First-principles data

surface reaction CH$_{3}$OH_ads → CH$_{2}$OH_ads + H_ads on Mo(110) with 7.1 × 10¹⁴ cm⁻² of preadsorbed CO, 1.12 nm² surface supercell
functional: rev-vdW-DF2
remark: this method missed its lab check on clean surfaces' barriers; any barrier to entering the layer is left out
apparent activation energy relative to the gas-phase reactant: -0.41 eV

β-Si3N4(0001) with 6.0 F and 6.0 NH per nm², etch step (*N)SiF3 + HF(g) + HF(g) → *NH + HF(g) + SiF4(g) (HF breaking the last Si-N back bond, with a second HF as the proton's relay; once the site has reacted with 2 HF), 1.50 nm² cell
functional: HSE06-D3(BJ)//r2SCAN+rVV10 with a ωB97M-V cluster correction
remark: not checked against measurements
combined adsorption energy E$_{ads}$ of both molecules in the pre-reaction complex (negative if favourable): -0.77 eV
E(separated products) − E(separated reactants): -0.75 eV
final-state energy relative to the separated reactants (products still adsorbed): -1.36 eV
combined desorption energy of the two volatile products: 0.61 eV

monoclinic HfO$_{2}$, In–F defect pair (InHf–FO), charge -1, spin 1/2, on the O site with 3 Hf at a mean 2.08 Å, about C1 symmetry, nucleus: O with 3 Hf at 2.11 to 2.20 Å and 1 In at 2.29 Å, 2.29 Å from the atom with the most spin
functional: r2SCAN on HSE06 geometries
remark: this charge is never the stable one; in a test radical the isotropic part was over 25% off the all-electron value
Fermi contact hyperfine coupling a$_{iso}$ of ¹⁷O: -40.3 MHz
uniaxial hyperfine constant b of the oxygen-17 nucleus (A∥ = a + 2b): -2.64 MHz

a free-standing (001) film of 3 cation layers cut from polar orthorhombic (Pca21) Hf0.5Zr0.5O2, polar axis c, Hf and Zr in alternate planes, with 1 × (OH⁻ added on the positive face and H⁺ added on the negative face) per 26 Å² cell
functional: one-shot HSE06 on r2SCAN+rVV10 orbitals and geometries
remark: not checked against measurements; the bare film is only metastable
H$_{2}$O adsorption energy per pair of charges placed on the faces, relative to the clean slab (negative if exothermic): -3.140 eV

TaN(100) (cubic, clean, distorted), W atom (bonded to 6 C) of intact adsorbed W(CO)6, 0.65 nm⁻² coverage
functional: r2SCAN+rVV10
remark: the thin slab distorts; the surface is metastable, as it has a lower form; a lower magnetic state wasn't used
d$_{min}$(W–C): 2.00 angstrom
d$_{max}$(W–C): 2.27 angstrom
height h above the top non-H atom of the adsorbate-free slab: 2.3 angstrom

lone Ru adatom at a square-microfaceted A step on Hf(0001)
functional: transition-state theory on r2SCAN+rVV10 with PBEsol's prefactor
remark: this method missed its lab check on barriers; the slab's magnetism may be an artefact; the prefactor is assumed, and may be tenfold off
hop frequency per pathway for crossing the descending step at 25 °C: 390 s⁻¹
hop frequency per pathway for crossing the descending step at 100 °C: 38000 s⁻¹
hop frequency per pathway for crossing the descending step at 250 °C: 7.1e+06 s⁻¹
hop frequency per pathway for crossing the descending step at 400 °C: 1.3e+08 s⁻¹

gaseous AlH2Br, name: bromodihydridoaluminium
functional: G0W0@ωB97X-D3(BJ)//ωB97X-D3(BJ)
remark: not checked against measurements
binding energy of occupied level 2 counted down from the HOMO, degenerate levels counted once: 11.3 eV
binding energy of occupied level 3 counted down from the HOMO, degenerate levels counted once: 12.2 eV
binding energy of occupied level 4 counted down from the HOMO, degenerate levels counted once: 12.3 eV
binding energy of occupied level 5 counted down from the HOMO, degenerate levels counted once: 15.1 eV
binding energy of occupied level 6 counted down from the HOMO, degenerate levels counted once: 24.0 eV

O vacancy near the interface of SiO$_{2}$ on Si$_{0.75}$Ge$_{0.25}$(110) at the in-plane lattice constant of Si, depth 5.1 Å in a-SiO$_{2}$ from interface 1, 2-fold Si-coordinated site, E$_{F}$ = E$_{V}$(Si$_{0.75}$Ge$_{0.25}$), O$_{2}$ molecule as reference
functional: hybrid DFT (HSE06)
remark: one site in one model; not checked against measurements
defect formation energy E$_{f}$ for q = 0: 5.44 eV